DFT results

Task: estimate the DD-PBE0 on HSE06 geometries result for Co_{B} in c-boron nitride (spin-3/2 center with charge -1 and near-Td symmetry).
Answer: total boron spin population 0.11 electrons, total cobalt spin population 2.39 electrons and total nitrogen spin population 0.50 electrons

Task: estimate the DD-PBE0 on HSE06 geometries result for B on C's site next to Mg on C's site in C [Fd-3m] (charge 0, spin 1/2, about Cs symmetry).
Answer: total boron spin population 0.00 electrons, total carbon spin population 0.94 electrons and total magnesium spin population 0.06 electrons

Q: What does PBEsol on HSE06 geometries give for a V_{O}-B_{Mg} pair in B1 magnesium monoxide (net charge 0, electron spin 1/2, roughly Cs local symmetry)?
A: The total boron spin population is 0.50 electrons, the total magnesium spin population is 0.25 electrons and the total oxygen spin population is 0.25 electrons.

Task: estimate the PBEsol on HSE06 geometries result for an O_{N}-B_{Si} pair in sinoite (disilicon dinitride oxide) (charge state +1, total spin 1/2, approximate point group C1).
Answer: total boron spin population 0.00 electrons, total nitrogen spin population 0.87 electrons, total oxygen spin population 0.14 electrons and total silicon spin population -0.01 electrons